{"formula": "orthorhombic HfSn2SiO8", "sg": "Pmm2", "xc": "r2SCAN meta-GGA", "hole effective mass (harmonic mean over directions) [m₀]": 1.989, "energy relative to the Immm ordering [meV/atom]": 20.17}
{"formula": "trigonal RbAlSe2O8", "sg": "P-3m1", "case": "at 8 GPa", "xc": "DFT-LDA", "remark": "doubtful", "hole effective mass (harmonic mean over directions) [m₀]": 2.619}
{"formula": "trigonal SrBa2Te3", "sg": "P-3m1", "case": "on the lattice of SrPb2Te3", "xc": "mTASK", "hole effective mass (harmonic mean over directions) [m₀]": 0.401}
{"formula": "monoclinic ordered Ba0.5Sr0.5Nb2O6", "sg": "P2/m", "case": "+2.4% biaxial strain in the (100) plane", "xc": "BEEF-vdW", "remark": "doubtful", "hole effective mass (harmonic mean over directions) [m₀]": 1.867}
{"formula": "monoclinic ZrPtS4", "sg": "P2/m", "case": "+2% biaxial strain in the (100) plane, other dimensions held", "xc": "rev-vdW-DF2", "hole effective mass (harmonic mean over directions) [m₀]": 0.623, "elastic strain energy [meV/atom]": 7.123, "average of the two in-plane principal stresses (tension taken as positive) [GPa]": 2.841}
{"formula": "tetragonal ordered Sn0.2Ge0.8Se0.6Te0.4", "sg": "I4mm", "case": "+2% biaxial strain in the (110) plane", "xc": "r2SCAN meta-GGA", "hole effective mass (harmonic mean over directions) [m₀]": 0.141, "elastic strain energy [meV/atom]": 6.685, "average of the two in-plane principal stresses (tension taken as positive) [GPa]": 2.060}
{"formula": "Sr2ZnO2I2", "sg": "C2/m", "xc": "DFT (PBEsol)", "remark": "doubtful", "hole effective mass (harmonic mean over directions) [m₀]": 0.764}
{"formula": "rhombohedral ScIn3S6", "sg": "R32", "case": "R32 order with 50% unlike pairs", "xc": "DFT (PBEsol)", "remark": "doubtful", "hole effective mass (harmonic mean over directions) [m₀]": 0.854}
{"formula": "triclinic CuAg3Hg2Si2S8", "sg": "P1", "case": "at 0.5 GPa", "xc": "AM05", "hole effective mass (harmonic mean over directions) [m₀]": 0.746}
{"formula": "monoclinic ZrMo2O8", "sg": "C2/m", "case": "+0.8% uniaxial strain along [001]", "xc": "r2SCAN+D3(BJ)", "hole effective mass (harmonic mean over directions) [m₀]": 2.261, "elastic strain energy [meV/atom]": -0.036, "stress along the uniaxial loading direction (positive for tension) [GPa]": 0.136}
{"formula": "K2RuH6", "sg": "P-3m1", "xc": "DFT (PBEsol)", "remark": "doubtful", "hole effective mass (harmonic mean over directions) [m₀]": 7.423}
{"formula": "monoclinic Bi3SbS3", "sg": "P21/m", "case": "+1% biaxial strain in the (100) plane", "xc": "DFT (PBEsol)", "hole effective mass (harmonic mean over directions) [m₀]": 0.135, "elastic strain energy [meV/atom]": 1.216, "average of the two in-plane principal stresses (tension taken as positive) [GPa]": 0.720}
{"formula": "BaSP2O8", "sg": "C2/m", "xc": "r2SCAN meta-GGA", "remark": "doubtful", "hole effective mass (harmonic mean over directions) [m₀]": 2.401}
{"formula": "triclinic C18H10Cl2O2S2", "sg": "P-1", "xc": "DFT-LDA", "remark": "doubtful", "hole effective mass (harmonic mean over directions) [m₀]": 5.981}
{"formula": "Rb2CaMgBi2", "sg": "P-4m2", "xc": "vdW-DF3-opt2", "hole effective mass (harmonic mean over directions) [m₀]": 0.699}
{"formula": "hexagonal RbScS2", "sg": "P63/mmc", "case": "on the lattice of CsScS2", "xc": "DFT-LDA", "hole effective mass (harmonic mean over directions) [m₀]": 0.535}
{"formula": "monoclinic Al2B4As3PSb2", "sg": "Cm", "case": "+3% uniaxial strain along [010], other dimensions held", "xc": "DFT (PBEsol)", "remark": "doubtful: the gap is so narrow that the bands may be inverted", "hole effective mass (harmonic mean over directions) [m₀]": 0.253}
{"formula": "tetragonal Cs2N3Br", "sg": "P4/mbm", "xc": "rSCAN", "remark": "doubtful", "hole effective mass (harmonic mean over directions) [m₀]": 3.274}
{"formula": "triclinic C10H14O4Pt", "sg": "P-1", "case": "-1.6% biaxial strain in the (001) plane", "xc": "r2SCAN+rVV10", "remark": "doubtful", "hole effective mass (harmonic mean over directions) [m₀]": 1.876}
{"formula": "rhombohedral CaBi2S4", "sg": "R-3m", "xc": "r2SCAN+D4", "hole effective mass (harmonic mean over directions) [m₀]": 0.852}
{"formula": "tetragonal Nb2Ir2GaBi", "sg": "I-42d", "case": "on the lattice of Nb2Co2GaBi", "xc": "HSE06 hybrid DFT", "remark": "doubtful", "hole effective mass (harmonic mean over directions) [m₀]": 0.417}
{"formula": "rhombohedral Mg3Pb5S8", "sg": "R3m", "case": "on the lattice of Mg3Cd5S8", "xc": "DFT (PBEsol)", "hole effective mass (harmonic mean over directions) [m₀]": 0.625}
{"formula": "CsNa2AgO2", "sg": "I4/mmm", "xc": "MS0", "remark": "doubtful", "hole effective mass (harmonic mean over directions) [m₀]": 2.245}
{"formula": "monoclinic KAuCl4", "sg": "P21/c", "xc": "WC", "remark": "doubtful", "hole effective mass (harmonic mean over directions) [m₀]": 2.945}
{"formula": "rhombohedral Li3WO3H3", "sg": "R3", "xc": "vdW-DF", "remark": "doubtful", "hole effective mass (harmonic mean over directions) [m₀]": 4.499}
{"formula": "tetragonal CSe2", "sg": "P42/mnm", "xc": "rVV10", "hole effective mass (harmonic mean over directions) [m₀]": 1.323}
{"formula": "orthorhombic ScBN2", "sg": "Pmma", "xc": "r2SCAN+rVV10", "hole effective mass (harmonic mean over directions) [m₀]": 0.595}
{"formula": "triclinic C13H12Cl2N2OZn", "sg": "P-1", "case": "at 2 GPa", "xc": "r2SCAN+D3(BJ)", "remark": "doubtful", "hole effective mass (harmonic mean over directions) [m₀]": 4.206}
{"formula": "In2Sb4O8BrCl", "sg": "I4/mmm", "xc": "TASK", "hole effective mass (harmonic mean over directions) [m₀]": 0.733}
{"formula": "rhombohedral RbBiS2", "sg": "R3m", "xc": "HSE06 hybrid DFT", "remark": "doubtful", "hole effective mass (harmonic mean over directions) [m₀]": 1.923}
{"formula": "C18H10Cl2As2", "sg": "P21/c", "xc": "DFT-LDA", "remark": "doubtful", "hole effective mass (harmonic mean over directions) [m₀]": 4.808}
{"formula": "orthorhombic GeH3Cl", "sg": "Cmc21", "case": "at 1 GPa", "xc": "r2SCAN+D3(BJ)", "remark": "doubtful", "hole effective mass (harmonic mean over directions) [m₀]": 1.215}